## K3Cu3As2 in R-3m
r²SCAN shifted to the HSE06 gap results
refractive index at 589 nm (E ⊥ c): 3.58
refractive index n in the crystallographic c direction at λ = 589 nm: 2.81

## Ni5PdSe12 in C2/m
r²SCAN+rVV10 results
nearest-neighbour Ni–Se distance: 2.37 Å
nearest-neighbour Pd–Se distance: 2.49 Å